DFT results

Calculations on TaNb₂Rh₃ (space group #123) with r2SCAN yield an enthalpy of formation of -0.5 eV atom⁻¹. Calculations on dicalcium manganate (Ca₂MnO₄) (space group #55) with r2SCAN+U yield an enthalpy of formation of -2.7 eV atom⁻¹. With r2SCAN+rVV10, we obtain for C₁₈H₁₂Fe₂O₇S (space group #2) an enthalpy of formation of -0.3 eV atom⁻¹. With r2SCAN, we obtain for Y2Cr4Ga3C3 (space group C2/c) an enthalpy of formation of -0.4 eV atom⁻¹. With r2SCAN, we obtain for Sc₂RuB₆ (space group #55) an enthalpy of formation of -0.8 eV atom⁻¹. With r2SCAN, we obtain for Ca₃PtGa₃Ge₂ (space group #189) an enthalpy of formation of -0.8 eV atom⁻¹. Calculations on C₁₃H₁₅Cl₂NO (space group #4) with r2SCAN+rVV10 yield an enthalpy of formation of -0.1 eV atom⁻¹. Calculations on BaBi₂ (space group #63) with r2SCAN+rVV10 yield an enthalpy of formation of -0.8 eV atom⁻¹. Calculations on Sr2AgCuF8 (space group P-1) with r2SCAN+U yield an enthalpy of formation of -2.9 eV atom⁻¹. Calculations on Zr₂Ti₄Co₃C₃ (space group #15) with r2SCAN yield an enthalpy of formation of -0.6 eV atom⁻¹. Calculations on CaPtZn₄ (space group #216) with r2SCAN yield an enthalpy of formation of -0.5 eV atom⁻¹. With r2SCAN, we obtain for Mn₄Pd₅In (space group #47) an enthalpy of formation of -0.5 eV atom⁻¹. With r2SCAN+rVV10, we obtain for K5AsS4Br2 (space group Amm2) an enthalpy of formation of -1.3 eV atom⁻¹. Calculations on LaRhGa₄ (space group #51) with r2SCAN yield an enthalpy of formation of -0.7 eV atom⁻¹. With r2SCAN+rVV10, we obtain for La₄Bi₂PS (space group #74) an enthalpy of formation of -1.7 eV atom⁻¹. With r2SCAN+U+rVV10, we obtain for KNiAsCl₆ (space group #149) an enthalpy of formation of -1.2 eV atom⁻¹.